{"compound": "LiMg2Sn2", "space_group": "P-3m1", "method": "r2SCAN", "ΔHf [eV/atom]": -0.1}
{"compound": "BeP2N4", "space_group": "Fd-3m", "method": "r2SCAN", "ΔHf [eV/atom]": -0.6}